Computed values

With r2SCAN, we obtain for an In atom (bonded to 6 O; 3.63 Å from the defect) at interstitial H (charge -1; as a hydroxyl; nearest metals Zn at 2.3 Å, Ga at 2.3 Å, In at 2.5 Å, Ga at 2.8 Å and In at 2.8 Å) in a-InGaZnO4 (cooling rate 3 K/ps) (remark: not checked against measurements; a learned potential made the glass; it may ionize in a larger cell; metals trap two of the electrons, and in HSE06 such forms are almost never as stable as charge +1; without the cell's charged background, about 0.2 eV higher per unit of positive charge; with the core hole its sign may differ) an initial-state In 1s binding-energy shift (relative to its element's mean in the defect-free film) of -0.06 eV and an initial-state In 1s binding-energy shift (relative to the same atom without the defect) of -0.05 eV.